Simulation summary

Nb₁₂As₃P (Fm3̄), fixed V₁₂As₃P cell
functional: r2SCAN
theoretical VBM–CBM gap: 0.0 eV

GaAlBP3 (Cm)
functional: HSE06
theoretical VBM–CBM gap: 1.6 eV

Pb2HgS2Cl2 (C2/m)
functional: HSE06
theoretical VBM–CBM gap: 3.1 eV

Sr2Ni3ZnGe4 (P-4m2)
functional: HSE12
theoretical VBM–CBM gap: 0.0 eV

NaAg2AlF6 (Fm-3m)
functional: HSE06
theoretical VBM–CBM gap: 4.4 eV

NaAs3O4Br2 (Amm2)
functional: HSE06
theoretical VBM–CBM gap: 2.0 eV

Ba₃ScAl₂O₉ (P3̄m1), fixed Ba₃ScFe₂O₉ cell
functional: PBEsol
theoretical VBM–CBM gap: 0.0 eV

Mn4C3O (Cmmm)
functional: HSE06
theoretical VBM–CBM gap: 0.0 eV

Nb₃Te₂ (I4/mmm), +1.5% uniaxial deformation along [110], cell otherwise fixed
functional: rev-vdW-DF2
theoretical VBM–CBM gap: 0.0 eV

Ca₄ZnO₅ (I4)
functional: r2SCAN
theoretical VBM–CBM gap: 3.8 eV

Co₉InSn₂ (P3̄m1)
functional: HSE06
theoretical VBM–CBM gap: 0.0 eV

C16H4Cl4N4 (P-1)
functional: r2SCAN+D3(BJ)-ATM
theoretical VBM–CBM gap: 1.7 eV

manganese telluride (P4₂/mnm)
functional: PBEsol+DMFT
remark: not the ground state
theoretical VBM–CBM gap: 0.6 eV
expt.: MnTe (NiAs type, P63/mmc): band gap 1.27 eV

T-yttrium niobate, biaxially strained by +2% in the (001) plane
functional: LC-ωPBE
theoretical VBM–CBM gap: 11.0 eV
expt.: unstrained YNbO4 (C2/c): band gap 4.1 eV

Hf₂ZrW₃N₆ (P6̄2m)
functional: HSEsol
theoretical VBM–CBM gap: 0.0 eV

Mn₅Ga₂Ge (I4̄m2), biaxially strained by -2% in the (001) plane
functional: r2SCAN
remark: not the ground state
theoretical VBM–CBM gap: 0.0 eV

C8H6N2O2Te4 (P-1), +3% biaxial strain in the (010) plane, other dimensions held
functional: LDA
remark: doubtful: the gap is so narrow that the bands may be crossed or inverted
theoretical VBM–CBM gap: 0.1 eV

MgZnTe2 (Pmn21), +1% uniaxial strain along [100]
functional: HSE06
theoretical VBM–CBM gap: 2.6 eV

IrCu₄Ag (P3m1), +2% strain applied along the [112̄0] axis
functional: PBEsol
theoretical VBM–CBM gap: 0.0 eV

Ni₃Ag₃Ga₂ (Pmmm), fixed Ni₃Cu₃Ga₂ cell
functional: PBEsol
theoretical VBM–CBM gap: 0.0 eV

Ta₆S (P1̄)
functional: HISS
theoretical VBM–CBM gap: 0.0 eV

CsCrTeO₆ (P312), pressure: 5 GPa
functional: PBEsol0
theoretical VBM–CBM gap: 3.3 eV

Ti₂ZrMoSe₈ (C2/m), (100) in-plane biaxial strain of +3%, no out-of-plane cell relaxation
functional: HSE06
theoretical VBM–CBM gap: 0.0 eV

Ir₇Pt (Fmm2)
functional: LAK
theoretical VBM–CBM gap: 0.0 eV

Sr2ScIn3O8 (R-3m)
functional: DD-r2SCANH
theoretical VBM–CBM gap: 4.7 eV

AgCu₂AsSe₄ (P4̄2m)
functional: sX-LDA
theoretical VBM–CBM gap: 0.0 eV

CdTiN₂ (Pna2₁), fixed ZnTiN₂ cell
functional: rSCAN
theoretical VBM–CBM gap: 2.9 eV

Ba₃Si₄ (Immm)
functional: SCAN+rVV10
theoretical VBM–CBM gap: 0.0 eV

NaBrF₂ (R3̄m), (0001) in-plane biaxial strain of -3.6%, no out-of-plane cell relaxation
functional: HSE06
theoretical VBM–CBM gap: 3.0 eV

Sr₄OSe₃ (P4/mmm)
functional: HSE06
theoretical VBM–CBM gap: 2.6 eV

YbI2 (Pnnm)
functional: HSE06
remark: doubtful: two programs disagree under PBEsol; 4f levels left out
theoretical VBM–CBM gap: 4.7 eV

Co5Au (Cmmm)
functional: PBEsol
theoretical VBM–CBM gap: 0.0 eV